Computed values

1. monoclinic As<sub>2</sub>Se<sub>3</sub> in P2<sub>1</sub>/c, Mo in an interstitial position: r²SCAN+rVV10 Bader charge of the Mo atom (defect charge +3) 1.23 e, Bader charge of the Mo atom (defect charge +2) 1.10 e, Bader charge of the Mo atom (defect charge +1) 1.07 e, Bader charge of the Mo atom (defect charge -1) 1.02 e, Bader charge of the Mo atom (defect charge -2) 0.97 e
2. 2H-WSe<sub>2</sub>, Mo replacing W: r²SCAN+rVV10 Bader charge of the Mo atom (defect charge 0) 1.06 e
3. (110) surface of molybdenum with one adatom, added Mo atom (originally bonded to 4 Mo) carrying 1 hfac, simulation cell with a 1.75 nm² cross-section parallel to the surface: r²SCAN+rVV10 (remark: a state may be metastable) Bader charge of the Mo atom 0.27 e, total Bader charge of the ligands -2.23 e, outward displacement of the Mo atom 0.02 Å, length of the Mo atom's shortest bond to the surface 2.36 Å, number of the Mo atom's remaining bonds to the surface 4
4. zinc blende AlSb, Mo in an interstitial position: r²SCAN+rVV10 Bader charge of the Mo atom (defect charge +2) 0.09 e, Bader charge of the Mo atom (defect charge +1) -0.19 e, Bader charge of the Mo atom (defect charge 0) -0.48 e
5. rhombohedral AlF<sub>3</sub>, Mo in an interstitial position: DFT-r2SCAN Bader charge of the Mo atom (defect charge +4) 2.59 e, Bader charge of the Mo atom (defect charge +3) 2.14 e, Bader charge of the Mo atom (defect charge +2) 1.48 e, Bader charge of the Mo atom (defect charge +1) 0.87 e, Bader charge of the Mo atom (defect charge 0) 0.29 e, Bader charge of the Mo atom (defect charge -1) -0.34 e
6. ordered Ga<sub>0.125</sub>Al<sub>0.875</sub>N in Cm, Mo replacing Al, ordered-alloy cell, site 4b, N coordination number 4, mean interatomic distance to these N atoms 1.89 Å: DFT-r2SCAN Bader charge of the Mo atom (defect charge +3) 2.34 e, Bader charge of the Mo atom (defect charge +2) 2.10 e, Bader charge of the Mo atom (defect charge +1) 1.84 e, Bader charge of the Mo atom (defect charge -2) 0.70 e
7. hafnon (HfSiO<sub>4</sub>), Mo in an interstitial position: DFT-r2SCAN Bader charge of the Mo atom (defect charge -2) 0.11 e, Bader charge of the Mo atom (defect charge -4) -0.24 e
8. cubic BP, Mo replacing B: DFT-r2SCAN Bader charge of the Mo atom (defect charge +1) 0.84 e, Bader charge of the Mo atom (defect charge 0) 0.67 e, Bader charge of the Mo atom (defect charge -1) 0.52 e
9. monoclinic HfO<sub>2</sub>, Mo in an interstitial position: DFT-r2SCAN Bader charge of the Mo atom (defect charge +6) 2.69 e, Bader charge of the Mo atom (defect charge +5) 2.43 e, Bader charge of the Mo atom (defect charge +3) 1.82 e, Bader charge of the Mo atom (defect charge +2) 1.44 e, Bader charge of the Mo atom (defect charge +1) 1.10 e, Bader charge of the Mo atom (defect charge 0) 0.76 e
10. rhombohedral Sb<sub>2</sub>Te<sub>3</sub>, Mo replacing Sb: r²SCAN+rVV10 Bader charge of the Mo atom (defect charge 0) 0.89 e